Calculated properties

At the r2SCAN+rVV10 level, AcCeTl$_{2}$S$_{4}$ (space group P2/m) shows a per-atom electron population of the occupied Ac(6d) states of 1.8, a per-atom electron population of the occupied Ac(5f) states of 0.4, an Ac 5f-band center vs. VBM (occupied states) of -3.01 eV, a per-atom electron population of the occupied S(3p) states of 4.6 and a S 3p-band center vs. VBM (occupied states) of -2.99 eV. According to r2SCAN+rVV10, VAsTe$_{4}$ (space group C2/m) has a per-atom electron population of the occupied V(3d) states of 3.9, a vanadium 3d band centre (filled states only, Fermi level at zero) of -1.52 eV, a per-atom electron population of the occupied As(4s) states of 1.8, an arsenic 4s band centre (filled states only, Fermi level at zero) of -10.97 eV, a per-atom electron population of the occupied As(4p) states of 3.1 and an arsenic 4p band centre (filled states only, Fermi level at zero) of -4.45 eV. According to r2SCAN+rVV10, La$_{4}$CaTe$_{5}$ (space group I4/mmm) has a per-atom electron population of the occupied La(5d) states of 2.2, a per-atom electron population of the occupied La(4f) states of 0.2, a lanthanum 4f band centre (filled states only, Fermi level at zero) of -2.02 eV, a per-atom electron population of the occupied Te(5s) states of 1.6, a tellurium 5s band centre (filled states only, Fermi level at zero) of -12.23 eV and a per-atom electron population of the occupied Te(5p) states of 4.5. At the r²SCAN level, K$_{3}$SrCO$_{7}$P (space group P2$_{1}$/m) shows a per-atom electron population of the occupied K(3p) states of 6.0, a K 3p-band center vs. VBM (occupied states) of -11.76 eV, a per-atom electron population of the occupied C(2p) states of 1.4, a C 2p-band center vs. VBM (occupied states) of -5.50 eV, a per-atom electron population of the occupied P(3p) states of 1.1 and a P 3p-band center vs. VBM (occupied states) of -4.39 eV. At the r2SCAN+rVV10 level, C$_{5}$H$_{6}$N$_{4}$O$_{4}$ (space group P2$_{1}$/c) shows a per-atom electron population of the occupied C(2p) states of 2.9, a C 2p-band center vs. VBM (occupied states) of -4.46 eV, a per-atom electron population of the occupied H(1s) states of 0.7, a H 1s-band center vs. VBM (occupied states) of -5.70 eV, a per-atom electron population of the occupied O(2p) states of 4.4 and an O 2p-band center vs. VBM (occupied states) of -2.58 eV. At the r²SCAN level, PdCaAs (space group Pnma) shows a per-atom electron population of the occupied Pd(4d) states of 9.4, a Pd 4d-band center vs. VBM (occupied states) of -3.12 eV, a per-atom electron population of the occupied As(4s) states of 1.7, an As 4s-band center vs. VBM (occupied states) of -11.02 eV, a per-atom electron population of the occupied As(4p) states of 4.3 and an As 4p-band center vs. VBM (occupied states) of -2.71 eV. At the r²SCAN level, AlCrV (space group C2/m) shows a per-atom electron population of the occupied V(3d) states of 3.9, a V 3d-band center vs. VBM (occupied states) of -1.49 eV, a per-atom electron population of the occupied Cr(3d) states of 5.1, a Cr 3d-band center vs. VBM (occupied states) of -1.95 eV, a per-atom electron population of the occupied Al(3p) states of 2.4 and an Al 3p-band center vs. VBM (occupied states) of -3.36 eV. At the r²SCAN level, Zn$_{4}$Au$_{2}$Cu (space group R-3m) shows a per-atom electron population of the occupied Cu(3d) states of 9.8, a copper 3d band centre (filled states only, Fermi level at zero) of -3.20 eV, a per-atom electron population of the occupied Au(5d) states of 9.8, a gold 5d band centre (filled states only, Fermi level at zero) of -5.43 eV, a per-atom electron population of the occupied Zn(3d) states of 10 and a zinc 3d band centre (filled states only, Fermi level at zero) of -7.65 eV. At the r²SCAN level, Mo4Mn2Zn3C3 (space group C2/c) shows a per-atom electron population of the occupied Mo(4d) states of 5.3, a molybdenum 4d band centre (filled states only, Fermi level at zero) of -3.45 eV, a per-atom electron population of the occupied Mn(3d) states of 5.6, a manganese 3d band centre (filled states only, Fermi level at zero) of -2.85 eV, a per-atom electron population of the occupied Zn(3d) states of 10 and a zinc 3d band centre (filled states only, Fermi level at zero) of -7.23 eV. According to r2SCAN+rVV10, C$_{40}$H$_{24}$N$_{2}$Ni$_{2}$O$_{10}$ (space group P-1) has a per-atom electron population of the occupied C(2p) states of 2.6, a C 2p-band center vs. VBM (occupied states) of -5.14 eV, a per-atom electron population of the occupied O(2p) states of 4.7 and an O 2p-band center vs. VBM (occupied states) of -3.91 eV. At the r2SCAN+rVV10 level, Sn$_{2}$AuSe$_{4}$ (space group Cc) shows a per-atom electron population of the occupied Au(5d) states of 9.6, a gold 5d band centre (filled states only, Fermi level at zero) of -3.82 eV, a per-atom electron population of the occupied Sn(5s) states of 1.5, a tin 5s band centre (filled states only, Fermi level at zero) of -7.38 eV, a per-atom electron population of the occupied Sn(5p) states of 2.0 and a per-atom electron population of the occupied Se(4p) states of 4.5. At the r2SCAN+rVV10 level, C$_{14}$H$_{18}$Cl$_{4}$MoN$_{2}$ (space group C2/m) shows a per-atom electron population of the occupied N(2p) states of 3.6, a N 2p-band center vs. VBM (occupied states) of -5.41 eV, a per-atom electron population of the occupied H(1s) states of 0.7, a H 1s-band center vs. VBM (occupied states) of -5.69 eV, a per-atom electron population of the occupied Mo(4d) states of 4.1 and a Mo 4d-band center vs. VBM (occupied states) of -2.91 eV.